Simulation summary

When Ga substituting for Si (next to 5 Ge and 5 W) in WGeSi in Cm (1 in 12) is calculated with optB88-vdW, the electronic density of states near the Fermi level (within about 0.4 eV) is 0.222 states/eV per atom. When V_{Zr} (q = 0) in N2 W1 Zr1 in P-6m2 (32-atom simulation cell) is calculated with DFT (r2SCAN), the electronic density of states near the Fermi level (within about 0.4 eV) is 0.394 states/eV per atom. When Zn_{Pb} (q = 0) in Pb1 Zn1 in Pm-3m (32-atom simulation cell) is calculated with DFT (r2SCAN), the electronic density of states near the Fermi level (within about 0.4 eV) is 0.421 states/eV per atom. We ran DFT (PBE) on V2FePd in P4/mmm and found that its electronic density of states near the Fermi level (within about 0.4 eV) is 1.150 states/eV per atom.